Simulation summary

At the PBEsol level, diffusion of the pair of substitutional Cu and a vacancy on N sites along the Σ3 (112)[1-10] symmetric tilt grain boundary in rock-salt TiN (remark: not checked against measurements) shows a segregation energy of the defect from the TiN lattice interior (negative = trapped at the boundary) of -3.97 eV.